Calculated properties

At the r²SCAN level, Zr6C2O3N [C2/m] shows a colour CIELAB (L*) of 87, a colour CIELAB (a*) of -2, a colour CIELAB (b*) of 7 and a colour CIELAB (C*) of 7.

At the r²SCAN level, Ce2Fe2O5S2 [I4/mmm, tetragonal] shows a hole mass (in the ab plane) of 0.62 m_e and a hole mass (along c) of 41 m_e.

According to r²SCAN, In3SbO7 [Cmcm, orthorhombic] has a mean Bader basin volume (In) of 12.0 Å³, a mean Bader basin volume (Sb) of 8.7 Å³ and a mean Bader basin volume (O) of 12.7 Å³.

According to r2SCAN+rVV10, CsCdAsBr6 [P312] has a quadrupole coupling size (Br) of 184 MHz and a highest NQR line (Br) of 105 MHz.

At the r²SCAN level, Ru-99 Moessbauer spectrometry of BaGeRuO5 [C2/c, monoclinic] shows an isomer shift against Ru metal (Ru) of -0.34 mm/s, a quadrupole coupling (Ru) of 0.35 mm/s, a field gradient Vzz (Ru) of 4.49 ×10²¹ V/m² and a field gradient's asymmetry (Ru) of 0.93.

At the r2SCAN+rVV10 level, CuScTe2 [C2/m] shows a formation energy of -0.91 eV/atom.

At the r2SCAN+rVV10 level, Y4GeBi2 [I-42d, tetragonal] shows a sizes of spin moments (with spin-orbit coupling, Y) of 0.21 μB and a net spin moment (with spin-orbit coupling) of 1.99 μB per formula unit.

At the r²SCAN level, Ba3Pt2Ag4 [C2/m, monoclinic] shows a formation energy of -0.46 eV/atom.

At the r²SCAN level, ScZr2P2 [P4/mbm, tetragonal] shows a volume of 17.9 Å³/atom.

At the HSE level, MnV4S8 [P63/mmc, hexagonal] shows a calculated band gap of 0.88 eV.

According to r²SCAN, Sr7Pd4O15 [Pc, monoclinic] has a distance to the next valence band of 0.00 eV.

At the r2SCAN+rVV10 level, LaPrGeCl2 [P3m1, trigonal] shows a volume of 29.0 Å³/atom.

At the r2SCAN+rVV10 level, C10H6Br2Cl2CuI2N2 [C2/c] shows a quadrupole coupling size (N) of 2.42 MHz, a highest NQR line (N) of 1.99 MHz, a field gradient Vzz (I) of 116 ×10²¹ V/m², a field gradient's asymmetry (I) of 0.08, a quadrupole coupling size (I) of 1935 MHz and a highest NQR line (I) of 580 MHz.

At the r2SCAN+U level, NH4NaMnP2O7·3H2O [Cc, monoclinic] shows an electron mass (at 4° from the normal to the ab plane) of 0.50 m_e, an electron mass (along b) of 0.51 m_e and an electron mass (at 4° from a) of 0.52 m_e.

At the r2SCAN+rVV10 level, Na3PuBr6 [R3, rhombohedral] shows a magnetic moment of 0.50 μB/atom.

According to r2SCAN+rVV10, Cs2LiCmI6 [Fm-3m, cubic] has an electron density of states mass of 17 m_e, an effective density of conduction states at 300 K of 1.8e+21 per cm³, a distance to the next conduction band of its spin of 0.08 eV, a distance to the conduction bottom of the other spin of 0.69 eV, a hole mass of 1.3 m_e and a hole density of states mass of 4.8 m_e.

According to r2SCAN+U, Na2NiCrF7 [Imma, orthorhombic] has a mean Bader basin volume (Na) of 8.9 Å³, a mean Bader basin volume (Ni) of 8.6 Å³, a mean Bader basin volume (Cr) of 7.5 Å³ and a mean Bader basin volume (F) of 14.5 Å³.

At the r²SCAN level, AcPtH2 [R-3m, rhombohedral] shows a nearest neighbours (Pt–H) of 1.65 Å and a nearest neighbours (Ac–H) of 2.65 Å.

According to r2SCAN+U, Na2MnFeO4 [P2/m, monoclinic] has a volume of 10.6 Å³/atom.

According to r²SCAN, Au2TiAl [P4/mmm] has a states at the Fermi level of 0.47 per eV per atom.

According to r²SCAN, La7Co2Ga2 [Cmmm, orthorhombic] has a field gradient Vzz (Co) of -5.84 ×10²¹ V/m², a field gradient's asymmetry (Co) of 0.56, a quadrupole coupling size (Co) of 59.3 MHz, a highest NQR line (Co) of 12.3 MHz, a field gradient Vzz (Ga) of 5.21 ×10²¹ V/m² and a field gradient's asymmetry (Ga) of 0.83.

According to r²SCAN, Heusler ScCu2Al has a nearest neighbours (Cu–Al) of 2.67 Å and a nearest neighbours (Sc–Cu) of 2.67 Å.

According to r²SCAN, NdCu2Ge2 [I4/mmm, tetragonal] has an interband ε2 (3 eV) of 13 and an interband ε2 (5 eV) of 9.8.

According to r²SCAN, BaSr2In3 [P4/mmm, tetragonal] has a plasma frequency of 4.80 eV, a rms Fermi velocity of 7.18 ×10⁵ m/s, a resistivity times mean free path of 16.0 ×10⁻¹⁶ Ω m², a lowest plasma frequency of 4.38 eV, a highest plasma frequency of 5.00 eV and a resistivity times mean free path along best axis of 14.8 ×10⁻¹⁶ Ω m².

According to r²SCAN, Fe2Ge3 [R-3c, rhombohedral] has an electrons per atom (filled shells, Fe 3d) of 6.9, a band centre from the Fermi level (filled shells, Fe 3d) of -2.10 eV, an electrons per atom (filled shells, Ge 4s) of 1.5, a band centre from the Fermi level (filled shells, Ge 4s) of -8.35 eV, an electrons per atom (filled shells, Ge 4p) of 2.7 and a band centre from the Fermi level (filled shells, Ge 4p) of -3.19 eV.

According to r²SCAN, LaZr4S8 [R-3m, rhombohedral] has a field gradient Vzz (La) of -6.52 ×10²¹ V/m², a field gradient's asymmetry (La) of 0.00, a quadrupole coupling size (La) of 32.5 MHz and a highest NQR line (La) of 6.96 MHz.

According to r²SCAN, RhPt4 [I4/m, tetragonal] has a calculated band gap with spin-orbit coupling of 0.00 eV.

According to HSE, Ba2NpTaO6 [C2/m, monoclinic] has a calculated least direct gap of 1.61 eV.

At the r²SCAN level, ZrPt2In7 [I4/mmm] shows a mean interband ε2 from 800 to 2500 nm of 26.

According to r2SCAN shifted to the HSE06 gap, AgMgScF6 [P-31c, trigonal] has a refractive index at long wavelengths of 1.49, an electronic permittivity of 2.21, a refractive index at 589 nm of 1.50, a birefringence at long wavelengths of 0.020, a birefringence at 589 nm of 0.021 and a Abbe number of 70.

At the r²SCAN level, ScTi2Pd9 [P4/mmm, tetragonal] shows a mean interband ε2 from 800 to 2500 nm of 19.

At the r²SCAN level, Ca2AuN [Cmcm, orthorhombic] shows an interband ε2 (3 eV) of 7.3 and an interband ε2 (5 eV) of 4.6.